Calculated properties

compound	space group	system	functional	remark	result
orthorhombic O5SbTa	Amm2, No. 38	W_Sb, 1 out of 4	PBEsol	doubtful	total spin magnetic moment of the cell 0.000 μ_B; maximum atom-resolved spin moment 0.000 μ_B
cubic O3W	-	neutral V_O, supercell size: 32 atoms	HSE06	doubtful	total spin magnetic moment of the cell 0.000 μ_B; maximum atom-resolved spin moment 0.179 μ_B
monoclinic ordered Sc0.5In0.25Ga0.25N	P2_1/m, No. 11	Cd_Ga, 1 out of 4	PBEsol	-	total spin magnetic moment of the cell 0.938 μ_B; maximum atom-resolved spin moment 0.136 μ_B
ilmenite-type KO3Sb	-	Mo_Sb, 1 out of 8	PBE	-	total spin magnetic moment of the cell 1 μ_B
rhombohedral AlGaO3	R32, No. 155	neutral F_i, supercell size: 40 atoms	LAK	-	total spin magnetic moment of the cell 1 μ_B; maximum atom-resolved spin moment 0.244 μ_B
rhombohedral CuFeHf2O6	R3, No. 146	neutral Hf_i, supercell size: 40 atoms	PBE	-	total spin magnetic moment of the cell 16 μ_B; maximum atom-resolved spin moment 3.394 μ_B
monoclinic K4NO11Sb2Ta2	Pm, No. 6	two widely spaced dopants	r2SCAN	-	total spin magnetic moment of the cell 2 μ_B; maximum atom-resolved spin moment 0.633 μ_B
Li2TaNbO6	R-3	Hf substituting for Nb, 1 in 4	PBEsol	doubtful: the moment doesn't fit the electron count, so bands are partly filled on this k-mesh	total spin magnetic moment of the cell 0.528 μ_B; maximum atom-resolved spin moment 0.018 μ_B
orthorhombic ordered ZnS0.25Se0.5Te0.25	Pmm2, No. 25	As_Te, 1 out of 4	PBEsol	doubtful	total spin magnetic moment of the cell 0.256 μ_B; maximum atom-resolved spin moment 0.039 μ_B
c-BP	-	Be_B, 1 out of 27	LDA	doubtful	total spin magnetic moment of the cell 0.000 μ_B; maximum atom-resolved spin moment 0.000 μ_B
trigonal CdHg2S3	P3m1, No. 156	Cu_Cd, 1 out of 4	HSE06	doubtful	total spin magnetic moment of the cell 0.000 μ_B; maximum atom-resolved spin moment 0.000 μ_B
defect chalcopyrite Al2CdSe4	I-4, No. 82	Au_Cd, 1 out of 5	PBEsol	doubtful: the moment doesn't fit the electron count, so bands are partly filled on this k-mesh	total spin magnetic moment of the cell 0.557 μ_B; maximum atom-resolved spin moment 0.119 μ_B
tetragonal AlF4Tl	I4/mcm, No. 140	Ge_Al, 1 out of 4	RPBE	-	total spin magnetic moment of the cell 1 μ_B; maximum atom-resolved spin moment 0.375 μ_B
ordered Hf0.8Zr0.2S2	-	As_S (site 3 of 3) in a sheet, 5% As doping	PBEsol	doubtful	total spin magnetic moment of the cell 0.333 μ_B; maximum atom-resolved spin moment 0.082 μ_B
trigonal MoN2Ti	P3m1, No. 156	neutral V_N (site 2 of 4), supercell size: 32 atoms	PBE	doubtful	total spin magnetic moment of the cell 2.324 μ_B
monoclinic ordered Ge0.5Si2.5N4	Pm, No. 6	neutral V_Si (site 2 of 5), supercell size: 28 atoms	HSE06	doubtful	total spin magnetic moment of the cell 4 μ_B
Mg3H4O5	P-3m1	neutral H vacancy (site 2 of 2), 48-atom cell	PBEsol+D3	doubtful: the moment doesn't fit the electron count, so bands are partly filled on this k-mesh	total spin magnetic moment of the cell 0.757 μ_B; maximum atom-resolved spin moment 0.499 μ_B
tetragonal Cs2O8RbTa	I-42m, No. 121	N_O (7-fold site), 1 out of 16	r2SCAN+D3(BJ)-ATM	-	total spin magnetic moment of the cell 1 μ_B; maximum atom-resolved spin moment 0.340 μ_B
WMoSe4	P-3m1	In substituting for Mo, 1 in 6	LDA	doubtful	total spin magnetic moment of the cell 0.384 μ_B; maximum atom-resolved spin moment 0.100 μ_B
orthorhombic CuIInP	I2_12_12_1, No. 24	Ni_Cu, 1 out of 8	r2SCAN	doubtful	total spin magnetic moment of the cell 1 μ_B; maximum atom-resolved spin moment 0.690 μ_B
coesite (O2Si)	C2/c, No. 15	P_O (site 3 of 5), 1 out of 16	r2SCAN	-	total spin magnetic moment of the cell 1 μ_B; maximum atom-resolved spin moment 0.406 μ_B
hexagonal Ni3O8Zn2	P6_3mc, No. 186	F_O (next to 3 Ni), 1 out of 16	r2SCAN	doubtful: the moment doesn't fit the electron count, so bands are partly filled on this k-mesh	total spin magnetic moment of the cell 2.124 μ_B; maximum atom-resolved spin moment 0.573 μ_B
tetragonal AgI	I-4m2, No. 119	Te_I, +3% biaxial strain in the (001) plane, 1/16 doping	HSE06	doubtful	total spin magnetic moment of the cell 1 μ_B
orthorhombic Ge2HfO8Si	Pmmm, No. 47	Ga_Ge (site 1 of 2), 1 out of 6	PBE	doubtful	total spin magnetic moment of the cell 0.142 μ_B; maximum atom-resolved spin moment 0.014 μ_B
cubic La2O3	-	Ba_La (site 2 of 2), 1 out of 16	PBEsol	doubtful	total spin magnetic moment of the cell 0.489 μ_B; maximum atom-resolved spin moment 0.035 μ_B
B4 MgO	-	N_O, 6.25% N doping	PBE	-	total spin magnetic moment of the cell 1 μ_B; maximum atom-resolved spin moment 0.577 μ_B
Zr2Sn2S7Se	P3m1	In substituting for Sn (site 2 of 2), 1 in 6	LDA	doubtful: the moment doesn't fit the electron count, so bands are partly filled on this k-mesh	total spin magnetic moment of the cell 0.844 μ_B; maximum atom-resolved spin moment 0.124 μ_B
monoclinic Al3Ga2InP6	Cm, No. 8	neutral V_P (site 1 of 6), supercell size: 36 atoms	PBEsol	doubtful: the moment doesn't fit the electron count, so bands are partly filled on this k-mesh	total spin magnetic moment of the cell 0.608 μ_B; maximum atom-resolved spin moment 0.081 μ_B
InGaAl8As10	P1	neutral As vacancy (site 8 of 10), 40-atom cell	PBEsol	doubtful	total spin magnetic moment of the cell 0.311 μ_B; maximum atom-resolved spin moment 0.023 μ_B
orthorhombic AlO8ScTa2	Imm2, No. 44	P_O (site 1 of 4), 1 out of 24	PBE	-	total spin magnetic moment of the cell 1 μ_B; maximum atom-resolved spin moment 0.293 μ_B
InAl2P2As	P3m1	S substituting for P (next to 4 Al), 1 in 8	r2SCAN	doubtful	total spin magnetic moment of the cell 0.007 μ_B; maximum atom-resolved spin moment 0.000 μ_B
BrHfN	-	neutral V_Hf in a sheet, supercell size: 24 atoms	PW91	doubtful: the moment doesn't fit the electron count, so bands are partly filled on this k-mesh	total spin magnetic moment of the cell 1.775 μ_B; maximum atom-resolved spin moment 0.479 μ_B